Relaxed structures from a DFT study of the aqueous cleavage of the Sc-N bond of Sc(OH)2(H2O)-NHSc(OH)2(H2O) (a cluster model of ScN) by HCl; 3 further explicit waters, its parts already together

They can include metastable forms and fragments. Learned potentials proposed many of the starting structures.

An intermediate (1 Cl, 16 H, 1 N, 9 O and 2 Sc atoms, singlet), relaxed in B3LYP-D4 in a continuum of water:
29
pbc="F F F"
O -0.614 2.208 0.558
Sc -0.006 0.59 1.642
O -1.584 -0.622 1.054
O 1.399 1.504 2.747
N 1.288 -0.173 0.009
Sc 0.621 -0.403 -2.053
O 1.453 -2.118 -2.561
O 0.561 -1.276 2.894
O -1.117 -1.465 -1.26
Cl 2.429 1.064 -2.968
O -0.485 -0.393 -4.056
O -1.419 1.036 3.419
O -0.679 1.392 -1.851
H -0.151 3.051 0.664
H -2.061 -1.231 1.632
H 1.733 1.243 3.615
H 0.363 -2.144 2.51
H 2.125 0.418 -0.008
H 2.217 -2.224 -3.143
H 1.476 -1.334 3.211
H -1.36 -1.18 -0.28
H -1.058 -2.432 -1.269
H 1.627 -1.09 0.319
H -0.561 -1.241 -4.521
H -1.366 0.012 -4.096
H -1.239 1.84 3.931
H -2.373 1.048 3.24
H -0.554 2.121 -2.476
H -0.664 1.801 -0.904

The products' complex (1 Cl, 16 H, 1 N, 9 O and 2 Sc atoms, singlet), relaxed in B3LYP-D4 in a continuum of water:
29
pbc="F F F"
O -1.018 2.208 0.23
Sc -1.378 0.971 -1.53
O -2.033 -0.537 -0.366
O 1.66 -0.675 -0.178
N -1.747 -0.366 -3.383
Sc 1.509 -0.397 1.988
O 0.6 0.937 -1.883
O 0.933 1.517 1.688
O 3.46 -0.156 2.202
Cl 1.013 -0.574 4.436
O -2.636 2.282 -2.307
O 1.853 -2.664 1.892
O -0.593 -1.085 1.691
H -1.763 2.451 0.799
H -2.493 -1.317 -0.706
H 1.599 -1.566 -0.553
H 1.262 -0.029 -0.862
H -1.492 0.109 -4.254
H 1.137 1.734 -1.996
H 1.591 2.224 1.746
H 4.082 -0.135 1.461
H -0.23 1.947 0.85
H -1.203 -1.233 -3.356
H -2.744 3.182 -1.97
H 1.102 -3.237 2.117
H -2.728 -0.641 -3.48
H 2.609 -3.014 2.391
H -1.178 -1.057 2.462
H -1.172 -0.879 0.873
